DFT results

Crystal; Case; Theory; Remark; A_iso(¹⁷⁷Hf) [MHz]; ¹⁷⁷Hf anisotropic hyperfine parameter b (A∥ = a + 2b) [MHz]
monoclinic HfO2; C_{O}-W_{Hf}, charge -1, spin 1/2, on the O site with 4 Hf at a mean 2.20 Å, about C1 symmetry, nucleus: Hf with 6 O at 2.06 to 2.24 Å and 1 C at 2.29 Å, 3.53 Å from the atom with the most spin; hybrid DFT (HSE06); "hardly checked against measurements for such a metal; the isotropic part lacks core polarization"; -8.89; -0.95